Tl2InGaTe4 (C2/c, no. 15) by r2SCAN+rVV10 → calculated density 6.65 g/cc, energy relative to competing phases 46 meV/atom, cohesive energy Ec 2.96 eV/atom
BiSbAs2 (R3m, no. 160) by r2SCAN+rVV10 → calculated density 7.42 g/cc, energy relative to competing phases 10 meV/atom, cohesive energy Ec 2.88 eV/atom, electronic density of states at the Fermi level N(EF) 0.06 per eV per atom
ScMgNiGa2Al10 (P4mm) by DFT (PBEsol) → calculated density 3.64 g/cc, energy relative to competing phases 36 meV/atom, electronic density of states at the Fermi level N(EF) 0.31 per eV per atom
Rh3Ir5Sb8Se6S2 (P1, no. 1) by DFT (r2SCAN) → calculated density 9.74 g/cc, energy relative to competing phases 6 meV/atom, cohesive energy Ec 4.47 eV/atom
YCuO3 (Pnma, no. 62) by r2SCAN+U → calculated density 5.89 g/cc, energy relative to competing phases 63 meV/atom
Pd3SnO8 (C2/m, no. 12) by DFT (r2SCAN) → calculated density 4.75 g/cc, energy relative to competing phases 60 meV/atom, cohesive energy Ec 3.93 eV/atom
Li3Ti4SbO12 (R3, no. 146) by DFT (r2SCAN) → calculated density 4.36 g/cc, energy relative to competing phases 11 meV/atom, cohesive energy Ec 5.82 eV/atom
Nb6Bi2O (P-4m2, no. 115) by r2SCAN+rVV10 → calculated density 10.20 g/cc, energy relative to competing phases 167 meV/atom, cohesive energy Ec 5.79 eV/atom, electronic density of states at the Fermi level N(EF) 0.23 per eV per atom
Zn11SiSb10 (P1, no. 1) by DFT (r2SCAN) → calculated density 6.24 g/cc, cohesive energy Ec 2.13 eV/atom
HgBeTe2 (I-42d, no. 122) by r2SCAN+rVV10 → calculated density 6.94 g/cc, energy relative to competing phases 13 meV/atom, cohesive energy Ec 2.69 eV/atom
Rb4BeP2 (R-3m) by r2SCAN+rVV10 → calculated density 2.77 g/cc, energy relative to competing phases -62 meV/atom, cohesive energy Ec 2.53 eV/atom
silicon carbide (Pbam, no. 55) by DFT (r2SCAN) → calculated density 3.16 g/cc, energy relative to competing phases 57 meV/atom, cohesive energy Ec 6.38 eV/atom; vs expt.: SiC (phase not stated): density = 3200 kg/m³ (filament), cohesive energy = 283 kcal/mol (heat of vaporization)
BaCu2GeO4 (I4_1/acd, no. 142) by r2SCAN+U → calculated density 5.19 g/cc, energy relative to competing phases 110 meV/atom
TlBaMg3V3O12 (C2/c, no. 15) by DFT (r2SCAN) → calculated density 4.81 g/cc, energy relative to competing phases 29 meV/atom, cohesive energy Ec 5.60 eV/atom
KNaRuOsO6 (P6_3mc, no. 186) by r2SCAN+rVV10 → calculated density 5.79 g/cc, energy relative to competing phases 35 meV/atom, cohesive energy Ec 4.89 eV/atom
potassium lutetium double molybdate (Pbcn, no. 60) by DFT (r2SCAN) → calculated density 4.86 g/cc, energy relative to competing phases -27 meV/atom, cohesive energy Ec 5.88 eV/atom
indium antimonate (I4_1md, no. 109) by DFT (r2SCAN) → calculated density 6.78 g/cc, cohesive energy Ec 4.40 eV/atom; vs expt.: InSbO4 (monoclinic): density = 6.89 g/cm³
(CO2)(BF3)2 (P-1) by r2SCAN+rVV10 → calculated density 2.10 g/cc, energy relative to competing phases 10 meV/atom, cohesive energy Ec 5.37 eV/atom
In2GeTe3 (Immm, no. 71) by r2SCAN+rVV10 → calculated density 6.64 g/cc, energy relative to competing phases 96 meV/atom, cohesive energy Ec 3.05 eV/atom, electronic density of states at the Fermi level N(EF) 0.41 per eV per atom
Bi4Te (Cm, no. 8), spin-restricted by r2SCAN+rVV10 → calculated density 9.13 g/cc, cohesive energy Ec 2.58 eV/atom, electronic density of states at the Fermi level N(EF) 0.072 per eV per atom
Pd2TiO6 (Pnnm, no. 58) by r2SCAN+U → calculated density 6.24 g/cc
Pm2Si2O7 (P2_1/c, no. 14) by DFT (r2SCAN) → calculated density 5.07 g/cc, energy relative to competing phases -26 meV/atom
BeAu2SiTe4 (I-4, no. 82) by DFT (r2SCAN) → calculated density 7.12 g/cc, energy relative to competing phases 76 meV/atom, cohesive energy Ec 3.17 eV/atom
CuAmO2 (R-3m, no. 166) by r2SCAN+U → calculated density 8.35 g/cc, energy relative to competing phases 132 meV/atom